* (11-20) PbSnSe2 surface (R-3m), film thickness 6.4 Å: DFT-HSE06 (remark: doubtful: it includes the strain energy of another functional's geometry) surface energy per unit area 0.48 J m-2
* (100) Cd2HgS2Te surface (I-4m2), film thickness 6.5 Å: DFT-PBEsol surface energy per unit area 0.31 J m-2
* (11-20) La2CoSi surface (R3m), film thickness 4.0 Å: HISS (remark: doubtful: it includes the strain energy of another functional's geometry) surface energy per unit area 0.91 J m-2
* (110) MgVRu2 surface (P4/mmm), film thickness 4.2 Å: DFT-r2SCAN surface energy per unit area 2.32 J m-2
* (001) PdAu4Ag4 surface (I4/mmm), film thickness 8.0 Å: DFT-HSE06 (remark: doubtful: it includes the strain energy of another functional's geometry) surface energy per unit area 0.99 J m-2
* PtPS (P213), (001) surface, 11.6 Å film: TM (remark: doubtful: it includes the strain energy of another functional's geometry) surface energy per unit area 0.49 J m-2
* Si3C2Ge (Pmn21), (100) surface, 4.7 Å film: DFT-r2SCAN surface energy per unit area 2.01 J m-2
* (010) TaAu5 surface (Amm2), film thickness 4.2 Å: DFT-PBEsol surface energy per unit area 1.44 J m-2
* MgHf3N (Cmcm), (110) surface, 6.3 Å film: BEEF-vdW (remark: doubtful: it includes the strain energy of another functional's geometry) surface energy per unit area 2.10 J m-2
* Ti4IrRh (P4/mmm), (101) surface, 5.8 Å film: PET-OMAD-S (machine-learned potential) surface energy per unit area 2.37 J m-2
* (110) Y5CuIn4 surface (P4/mmm), film thickness 7.4 Å: WC (remark: doubtful: it includes the strain energy of another functional's geometry) surface energy per unit area 1.12 J m-2
* (101) Ti4Ru5Al surface (P4/mmm), film thickness 11.9 Å: DFT-HSE06 (remark: doubtful: it includes the strain energy of another functional's geometry) surface energy per unit area 3.22 J m-2